| compound | space group | functional | remark | result |
|---|---|---|---|---|
| RbBiO$_{2}$ | No. 15 | DFT-HSE06 | - | computed band gap 3.02 eV |
| YLuO$_{4}$ | No. 12 | MACE-MPA-0 (machine-learned potential) | - | transverse elastic wave velocity in the polycrystal 2.867 km s⁻¹; Debye characteristic temperature from elastic data 410.3 K |
| Ta4Cr3 | P6/mmm | BEEF-vdW | - | C33 372.2 GPa; C44 69.99 GPa; Hill-averaged Poisson ratio 0.335; aggregate compressional wave velocity V$_{P}$ 4.958 km s⁻¹; transverse elastic wave velocity in the polycrystal 2.469 km s⁻¹; Debye characteristic temperature from elastic data 330.1 K |
| CaTa$_{2}$O$_{6}$ | No. 12 | DFT-r2SCAN | without LO-TO splitting | top zone-centre optical mode 863 cm^-1 |